First-principles data

Calculations on Mg₅Ag₄ (No. 139) with r2SCAN yield an electrons per atom (filled shells, Ag 4d) of 9.9 and a band centre from the Fermi level (filled shells, Ag 4d) of -5.31 eV.

Calculations on Cr6C3N (C2/m) with r2SCAN yield a plasma frequency of 1.76 eV, a rms Fermi velocity of 1.48 ×10⁵ m/s, a resistivity times mean free path of 26.1 ×10⁻¹⁶ Ω m², a lowest plasma frequency of 1.61 eV, a highest plasma frequency of 1.86 eV and a resistivity times mean free path along best axis of 23.0 ×10⁻¹⁶ Ω m².

With r2SCAN, we obtain for Sc₃GeN (No. 63) a colour CIELAB (L*) of 69, a colour CIELAB (a*) of 4, a colour CIELAB (b*) of -3 and a colour CIELAB (C*) of 4.

With r2SCAN+U, we obtain for Sr₂CoPtO₆ (No. 14) a site moments (Co) of 2.91 μB and a site moments (Pt) of 0.42 μB.

With r2SCAN+U, we obtain for Li₂Cu₂F₅ (No. 2) an energy of formation of -2.25 eV per atom.

Calculations on Sc₄MgCu₂Ag (No. 166) with r2SCAN yield a states at the Fermi level per eV per atom of its element (Sc 3d) of 1.05, a states at the Fermi level per eV per atom of its element (Cu 3d) of 0.12 and a states at the Fermi level per eV per atom of its element (Ag 4d) of 0.053.

With r2SCAN with spin–orbit coupling, we obtain for C9H8N2S5 (P-1) a r2SCAN gap with the coupling of 2.24 eV.

With r2SCAN, we obtain for Mg₃Ru₂CuSn₃ (No. 189) an electrons per atom (filled shells, Sn 5p) of 3.2 and a band centre from the Fermi level (filled shells, Sn 5p) of -3.44 eV.